Simulation summary

SH/H-terminated Ge(100)-(2×1) (one of each per dimer, all SH on the same side of the dimer row), band of the bend of SH bonded to Ge (4 modes per cell), 1.3 nm² surface cell | r2SCAN+rVV10 | harmonic vibrational frequency of the band's lowest mode 697 1/cm | position of the band's highest-lying mode in the harmonic approximation 753 1/cm
Si(111) slab with a single H atom adsorbed on every top-layer atom, band of the Si-H stretch of SiH bonded to three Si (the lower in wavenumber of 2 such; 2 modes per cell) at the reacting site after the step Si-H* + Hf(NEtMe)4 → Si-Hf(NEtMe)3* + HNEtMe, 1.2 nm² surface cell | r2SCAN+rVV10 (remark: the product may have lower forms) | harmonic vibrational frequency of the band's lowest mode 2113 1/cm | position of the band's highest-lying mode in the harmonic approximation 2122 1/cm
α-cristobalite SiO2(101) with 4.9 single silanols per nm², band of the symmetric C-H stretch of CH3 bonded to Si (2 modes per cell) at the reacting site after the step O-H* + SiMe3Cl → O-SiMe2Cl* + CH4, 1.6 nm² cell | r2SCAN+rVV10 (remark: such values missed their lab check in r2SCAN+rVV10; the product may have lower forms) | harmonic vibrational frequency of the band's lowest mode 3014 1/cm | position of the band's highest-lying mode in the harmonic approximation 3019 1/cm
diamond(100)-(2×1), with one H on each dimer atom, band of the C-H stretch of CH bonded to three C (mixed with the motion of the slab's own bonds; 16 modes per cell), 1.0 nm² surface cell | r2SCAN+rVV10 | harmonic vibrational frequency of the band's lowest mode 3009 1/cm | position of the band's highest-lying mode in the harmonic approximation 3040 1/cm | harmonic frequency (E ⊥ surface) 3040 1/cm | ω_harm (E ∥ surface) 3013 1/cm
β-Si3N4(0001) with 6.0 NH2 and 6.0 NH per nm², band of the umbrella of CH3 bonded to N (6 modes per cell) at the reacting site after the step N-H* + Hf(NMe2)4 → N-Hf(NMe2)3* + HNMe2, 1.5 nm² cell | r2SCAN+rVV10 (remark: such values missed their lab check in r2SCAN+rVV10; the product may have lower forms) | harmonic vibrational frequency of the band's lowest mode 1413 1/cm | position of the band's highest-lying mode in the harmonic approximation 1446 1/cm
hydroxylated monoclinic HfO2(-111), with 2.3 terminal OH and 2.3 bridging OH per nm², band of the bend of OH bonded to two Hf (the 2nd highest in wavenumber of 5 such; 2 modes per cell) at the reacting site after the step O-H* + HfI4 → O-HfI3* + HI, 1.3 nm² cell | r2SCAN+rVV10 (remark: such values missed their lab check in r2SCAN+rVV10; the product may have lower forms) | harmonic vibrational frequency of the band's lowest mode 972 1/cm | position of the band's highest-lying mode in the harmonic approximation 988 1/cm | harmonic frequency (E ⊥ surface) 984 1/cm | ω_harm (E ∥ surface) 978 1/cm
AlN(10-10) surface with each top-layer Al capped by one NH2 and each top-layer N by one H, band of the scissor of NH2 bonded to Al (6 modes per cell) at the reacting site before the step N-H* + MoO2Cl2 → N-MoO2Cl* + HCl, 0.9 nm² surface cell | r2SCAN+rVV10 | harmonic vibrational frequency of the band's lowest mode 1557 1/cm | position of the band's highest-lying mode in the harmonic approximation 1590 1/cm
(0001)-oriented α-Al2O3 with a hydroxylated surface (15.3 bridging OH sites/nm²), band of the antisymmetric deformation of CH3 bonded to O (6 modes per cell) at the reacting site after the step O-H* + Hf(OMe)4 → O-Hf(OMe)3* + MeOH, 1.4 nm² surface cell | r2SCAN+rVV10 (remark: such values missed their lab check in r2SCAN+rVV10; the product may have lower forms) | harmonic vibrational frequency of the band's lowest mode 1482 1/cm | position of the band's highest-lying mode in the harmonic approximation 1492 1/cm
hydroxylated MgO(111), with 13.1 bridging OH per nm², band of the Mg-O stretch of OH bonded to three Mg (2 modes per cell) at the reacting site after the step O-H* + MoO2Cl2 → O-MoO2Cl* + HCl, 0.9 nm² surface cell | r2SCAN+rVV10 (remark: such values missed their lab check in r2SCAN+rVV10; the product may have lower forms; less sure, as it couples to atoms that were held) | harmonic vibrational frequency of the band's lowest mode 478 1/cm | position of the band's highest-lying mode in the harmonic approximation 482 1/cm